First-principles data

At the r2SCAN+rVV10 level, Sr4Se3 [R-3m] shows a shear modulus of 19 GPa and a Young's modulus of 49 GPa.